1. ThCoSn in Pnma: r2SCAN heat of formation -0.40 eV atom⁻¹